[PBE] Mn6FePd (space group Pm-3) (remark: not the ground state): second-order elastic constant C44 = 50.58 GPa, Poisson's ratio (Hill) = 0.351, longitudinal sound speed in the polycrystalline material = 6.175 km/s, polycrystalline transverse sound velocity = 2.955 km/s, θD from elastic constants = 438.1 K
[SevenNet-l3i5 (machine-learned potential)] Co2NiPdSn4 (space group P-3m1): second-order elastic constant C44 = 52.69 GPa, Poisson's ratio (Hill) = 0.409